First-principles data

Calculations on substitutional In at a top-layer Si site of the Si-terminated CoSi2(111) surface with r2SCAN+rVV10 on rescaled rev-vdW-DF2 geometries (remark: the same calculation in rev-vdW-DF2 missed its lab check on pure metals; the thin clean slab is slightly more stable with its upper planes slid) yield a substitution energy of In for Si (In referenced to gas-phase InH3 minus 3/2 H2, Si to solid Si) of -1.65 eV and a segregation energy ΔE_seg referenced to a like site 6.1 Å beneath the surface (negative values favour this site) of -1.73 eV.
Calculations on substitutional Hf at a top-layer Si site of the Si-terminated TaSi2(10-12) surface with RPBE on rescaled rev-vdW-DF2 geometries (remark: the same calculation in rev-vdW-DF2 missed its lab check on pure metals) yield a ΔE_sub (Hf from Hf(s), Si to Si(s)) of 1.16 eV and a segregation energy ΔE_seg referenced to a like site 4.2 Å beneath the surface (negative values favour this site) of -0.43 eV.
Calculations on N substituting for one Ni atom at a depth of 0.1 Å in Ni/Si-terminated NiSi(010) (b < a < c setting, N relaxes off-site) with rev-vdW-DF2 (remark: this method missed its lab check on pure metals) yield an energy to replace one nickel atom with nitrogen, referred to gaseous NH3 less 3/2 H2 and to ferromagnetic solid nickel of 0.96 eV and a segregation energy ΔE_seg referenced to a like site 5.0 Å beneath the surface (negative values favour this site) of -1.74 eV.
With PBEsol on r2SCAN geometries, we obtain for Ir-site Rh in amorphous Ir45Ta55 (site-averaged) (remark: not checked against measurements; a learned potential made the glass; only 2 sites gave a value) a formation energy of the substitutional atom, bulk Rh and Ir references of 0.09 eV.
Calculations on Ag in place of one Pt atom 2.3 Å below the Pt(111) surface with BEEF-vdW on rescaled rev-vdW-DF2 geometries (remark: the same calculation in rev-vdW-DF2 missed its lab check on pure metals) yield a ΔE_sub (Ag from Ag(s), Pt to Pt(s)) of -0.02 eV and a segregation energy ΔE_seg referenced to a like site 4.6 Å beneath the surface (negative values favour this site) of -0.15 eV.
With r2SCAN+rVV10 on rescaled rev-vdW-DF2 geometries, we obtain for one tin atom incorporated on the silicon sublattice of CoSi at 4.4 Å below the Co/Si-terminated (100) face (remark: the same calculation in rev-vdW-DF2 missed its lab check on pure metals; the slab may have a lower magnetic state; the clean slab may be magnetic) an energy to substitute tin for silicon, with solid α-tin and solid silicon as reservoirs of 2.69 eV.
Calculations on W in place of one Cu atom 1.0 Å below the Al-terminated θ-CuAl2(001) surface with rev-vdW-DF2 (remark: this method missed its lab check on pure metals) yield a ΔE_sub (W from W(s), Cu to Cu(s)) of 1.28 eV and a segregation energy ΔE_seg referenced to a like site 3.5 Å beneath the surface (negative values favour this site) of -0.68 eV.
With BEEF-vdW on rescaled rev-vdW-DF2 geometries, we obtain for substitutional N at a top-layer Si site of the Si-terminated NiSi2(111) surface (N does not stay on-site when relaxed) (remark: the same calculation in rev-vdW-DF2 missed its lab check on pure metals) a substitution energy of N for Si (N referenced to gas-phase NH3 minus 3/2 H2, Si to solid Si) of 2.70 eV and a segregation energy ΔE_seg referenced to a like site 4.6 Å beneath the surface (negative values favour this site) of -0.26 eV.
With r2SCAN+rVV10 on rescaled rev-vdW-DF2 geometries, we obtain for a single Sn_Ir defect on a site 0.7 Å under the stepped (211) surface of Ir (remark: the same calculation in rev-vdW-DF2 missed its lab check on pure metals) an energy to substitute tin for iridium, with solid α-tin and solid iridium as reservoirs of -1.57 eV and a segregation energy ΔE_seg referenced to a like site 4.6 Å beneath the surface (negative values favour this site) of -2.25 eV.
With rev-vdW-DF2, we obtain for one ruthenium atom incorporated on the niobium sublattice of NbSi2 at 4.1 Å below the silicon-terminated (10-12) face (remark: this method missed its lab check on pure metals) a ΔE_sub (Ru from Ru(s), Nb to Nb(s)) of 0.75 eV.
Calculations on substitutional Sn at a site 4.0 Å below the Rh(110) surface with RPBE on rescaled rev-vdW-DF2 geometries (remark: the same calculation in rev-vdW-DF2 missed its lab check on pure metals) yield an energy to substitute tin for rhodium, with solid α-tin and solid rhodium as reservoirs of -0.59 eV.
Calculations on substitutional Cl at a top-layer Si site of the Si-terminated C54-TiSi2(111) surface (unit cell with a < b < c, Cl leaves the site during geometry optimization) with RPBE on rescaled rev-vdW-DF2 geometries (remark: the same calculation in rev-vdW-DF2 missed its lab check on pure metals; the clean surface is partly reconstructed) yield a ΔE for host + HCl(g) → host with Cl replacing one Si + ½ H2(g) + Si(s) of -0.62 eV and a segregation energy ΔE_seg referenced to a like site 4.4 Å beneath the surface (negative values favour this site) of -3.30 eV.